At the r2SCAN level, an In atom (bonded to 6 O; 2.83 Å from the defect) at interstitial H (charge +1; as a hydroxyl; nearest metals Ga at 2.3 Å, Ga at 2.6 Å, In at 2.8 Å, In at 3.1 Å and In at 3.1 Å) in InGaZnO4 (amorphous, quench rate = 3 K/ps) (remark: not checked against measurements; a learned potential made the glass; without the cell's charged background, about 0.2 eV higher per unit of positive charge; with the core hole its sign may differ) shows an initial-state In 1s binding-energy shift (relative to its element's mean in the defect-free film) of -0.06 eV and an initial-state In 1s binding-energy shift (relative to the same atom without the defect) of 0.13 eV.